DFT results

Q: What does DFT (r2SCAN) give for Al2Se3 (Cc, monoclinic)?
A: The largest principal value of the r2SCAN BTE lattice thermal conductivity tensor at 300 K is 7.04 W/m-K.

Task: estimate the DFT (r2SCAN) result for stannite Cu2ZnSiTe4.
Answer: largest principal value of the r2SCAN BTE lattice thermal conductivity tensor at 300 K 8.95 W/m-K

Q: What does DFT (r2SCAN) give for HgZn3Te4 (I-42m) (temperature: 300)?
A: The largest principal value of the r2SCAN BTE lattice thermal conductivity tensor at 300 K is 2.94 W/m-K, the direction-averaged phonon thermal conductivity of the isotopically pure crystal at 300 K from the Boltzmann transport equation with r2SCAN is 2.87 W/m-K, the Γ_4ph/Γ_total of heat-carrying phonons at 300 K (r2SCAN, BTE) is 22.0 %, the phonon mean free path at 50% cumulative lattice thermal conductivity at 300 K (BTE, r2SCAN) is 73.9 nm, the a-axis lattice thermal conductivity at 300 K (r2SCAN, phonon BTE) is 2.94 W/m-K and the lattice thermal cond. κ_latt ∥ b (T = 300 K, r2SCAN, Boltzmann eq.) is 2.94 W/m-K.

Task: estimate the DFT (r2SCAN) result for Y3ScO6 (Ia-3).
Answer: largest principal value of the r2SCAN BTE lattice thermal conductivity tensor at 300 K 8.89 W/m-K